Calculated properties

Task: estimate the LDA result for SnZn₃ (Pm-3m, cubic).
Answer: Poisson's ratio ν_H in the Hill approximation 0.457

Q: What does vdW-DF2 give for Rb3RhO4 (I4/mmm) (remark: doubtful: it includes the strain energy of another functional's geometry)?
A: The enthalpy of formation is -1.41 eV per atom.

Q: What does PET-MAD-S 1.6 (machine-learned potential) give for Sc₆As₄TeS (C2/m, monoclinic) (ε_[001] = -2%, uniaxial)?
A: The energy difference ΔE with respect to the unstrained lattice is 3.522 meV atom⁻¹ and the uniaxial normal stress (compression negative) is -2.681 GPa.

Task: estimate the LDA result for wurtzite LiBr.
Answer: theoretical E_g^dir 4.813 eV
In experiments on LiBr (Fm-3m), the band gap is 7.9 eV.

Q: What does r2SCAN give for Mo₃Co₂Cu₃ (R32, rhombohedral) (remark: doubtful: a missing or small moment may come from starting with too little spin, or none)?
A: The compression modulus is 207 GPa.

Q: What does r2SCAN give for Au3InBi (P3m1) (+2% biaxial strain in the (0001) plane)?
A: The unit-cell edge length a is 4.746 angstrom, the lattice parameter c is 6.033 angstrom, the crystallographic density D_x is 12.91 g/cm^3, the average nearest-neighbor distance is 2.828 angstrom, the minimum first-shell distance around Au is 2.795 angstrom and the maximum distance from Au to its first-shell neighbors is 3.667 angstrom.

Task: estimate the r2SCAN result for Sr₂RhH₅ (I4mm, tetragonal).
Answer: C33 94.73 GPa, C44 26.94 GPa, Poisson's ratio ν_H in the Hill approximation 0.225, v_L (polycrystal) 4.467 km s⁻¹, v_t (polycrystal) 2.663 km s⁻¹ and Θ_D (elastic) 366.0 K

Task: estimate the MS0 result for V₂Rh₃ (I4/mmm, tetragonal) (at the lattice parameters of V₂Pd₃).
Answer: density of states N(E) averaged over approximately E_F ± 0.2 eV 1.203 states/eV per atom

Task: estimate the MACE-MPA-0 (machine-learned potential) result for ZrTi₅Ga₂O₂ (Amm2, orthorhombic).
Answer: lowest Γ-point phonon frequency excluding acoustic modes (imaginary reported as negative) 108.1 1/cm

Q: What does SG4 give for RhNiPt₂Al₄ (Imm2, orthorhombic) (ε_[010] = -2.4%, uniaxial)?
A: The density of states N(E) averaged over approximately E_F ± 0.4 eV is 0.428 states/eV per atom.

Task: estimate the PBEsol result for Ag₂AlGaS₄ (I-42m, tetragonal).
Answer: C13 64.88 GPa, C33 104.5 GPa, C44 28.19 GPa, Poisson's ratio ν_H in the Hill approximation 0.364, v_L (polycrystal) 4.838 km s⁻¹ and v_t (polycrystal) 2.235 km s⁻¹

Task: estimate the MACE-MPA-0 (machine-learned potential) result for Ti₃Fe₈Al (P3m1, trigonal).
Answer: volume 12.6 Å³/atom

Q: What does MS1 give for Cs₂Te₅ (C2/m, monoclinic)?
A: The average electron effective mass is 0.31 mₑ.

Task: estimate the PET-MAD-S 1.6+D3(BJ) (machine-learned potential) result for CaCdOS (P6₃mc, hexagonal).
Answer: volume 19.2 Å³/atom

Q: What does PBEsol give for Fe7Sn (I4/mmm) (-2% uniaxial strain along [001])?
A: The unit-cell edge length a is 4.055 angstrom, the lattice parameter c is 11.66 angstrom, the crystallographic density D_x is 8.827 g/cm^3, the average nearest-neighbor distance is 2.462 angstrom, the minimum first-shell distance around Sn is 2.571 angstrom and the maximum distance from Sn to its first-shell neighbors is 2.914 angstrom.

Q: What does r2SCAN+D3(BJ) give for Mo₂ReSSe₅ (Cm, monoclinic)?
A: The enthalpy of formation is -0.60 eV per atom.

Task: estimate the HSE06 result for AgIrS₂ (P-3m1, trigonal) (at the lattice parameters of NaIrS₂).
Answer: average nearest-neighbor distance 2.517 angstrom and average Ag-site bond length (8 nearest neighbors) 2.949 angstrom

Task: estimate the optB88-vdW result for HfZrTaTe₆ (R3, rhombohedral).
Answer: volume 30.4 Å³/atom

Q: What does r2SCAN give for YAgSSe (P2₁, monoclinic) (at 8 gigapascals)?
A: The volume is 20.9 Å³/atom.

Task: estimate the LDA result for Ta4AlPb (I422).
Answer: density of states N(E) averaged over approximately E_F ± 0.2 eV 0.772 states/eV per atom

Q: What does PBEsol+DMFT give for MoIr3 (P63/mmc)?
A: The maximum PM-phase persistent d-shell moment is 0.077 Bohr magnetons, the largest unscreened (instantaneous) d-shell local moment is 1.759 Bohr magnetons and the mass enhancement factor is 1.033.

Task: estimate the r2SCAN result for MgGa₂O₄ (Pnma, orthorhombic) ([100], [010] shear strain component = +3.38%).
Answer: direction-averaged hole mass m_h (harmonic mean) 2.656 mₑ, energy difference ΔE with respect to the unstrained lattice 1.961 meV atom⁻¹ and shear stress τ 1.947 GPa

Q: What does LDA give for Sn₄SbAs₂ (Fmm2, orthorhombic)?
A: The density of states N(E) averaged over approximately E_F ± 0.4 eV is 0.363 states/eV per atom.

Task: estimate the HSE06 result for H-type La₂Si₂O₇ (ε_[010] = -1.5%, uniaxial).
Answer: theoretical E_g 6.88 eV